Calculated properties

AuPS4 (P-1) by rev-vdW-DF2 -> E_f -0.14 eV atom⁻¹